DFT results

CrSiP₂ (C2, No. 5); r2SCAN; calculated energy band gap: 0.15 eV
CeCoZn (P-62m); PBE; formation energy from the elements: -0.26 eV/atom
Fe₅F₁₄ (P1̄, No. 2); r2SCAN+U; volume per atom: 12.6 Å³/atom
cesium nickel tribromide (CsNiBr₃) (P6₃/mmc, No. 194), element: Ni; r2SCAN+U+V (U and V by linear response); largest atomic magnetic moment from r²SCAN+U+V: 1.72 μB
Be₁₁C₄N₂ (R3̄m, No. 166); r2SCAN+rVV10; formation energy from the elements: -0.52 eV/atom
HgIr2O6 (C2/m); r2SCAN linear response, Monte Carlo; Néel temperature from linear-response theory: 305 K
Rb₂LuAuBr₆ (I4/mmm, No. 139); r2SCAN+rVV10; magnetic moment: 0.00 μ_B/atom
Pt₂TaAl (P6₃/mmc, No. 194); PBE; magnetic moment: 0.00 μ_B/atom
potassium hexafluorobromate (KBrF₆) (R3̄m, No. 166); r2SCAN+rVV10; magnetic moment: 0.00 μ_B/atom
KLiMnO₂ (C2/m, No. 12); r2SCAN; site magnetic moment (max.): 3.75 μB; saturation magnetization: 0.00 T; lowest energy among non-FM spin configurations, referenced to FM: -208 meV per magnetic atom
NaAuS (Fddd); r2SCAN+rVV10; formation energy from the elements: -0.74 eV/atom
AgMoF₈ (P4₂/m, No. 84); r2SCAN+U; formation energy from the elements: -2.10 eV/atom
LuNi₄SnB (F4̄3m, No. 216); r2SCAN; volume per atom: 14.7 Å³/atom
KAuTe (Pmma); r2SCAN; crystal density: 5.90 g/cm3; energy above the convex hull of competing phases: -50 meV atom⁻¹
Zr3Al (Pm-3m); PBE; crystal density: 5.94 g/cm3; energy above the convex hull of competing phases: -31 meV atom⁻¹; cohesive energy: 5.81 eV/atom; total DOS at the Fermi energy: 0.71 per eV per atom [experiment: density 5.971 g/cm³ (X-ray density)]
CrVO₃(OH) (P2₁, No. 4); r2SCAN+U+rVV10; calculated energy band gap: 0.84 eV